{"compound": "double-layer GeP₂S₆", "method": "r²SCAN+rVV10", "normal stiffness [GPa/nm]": 56.4, "shear stiffness [GPa/nm]": 12.5, "gap between the layers' outermost nuclei [Å]": 3.21}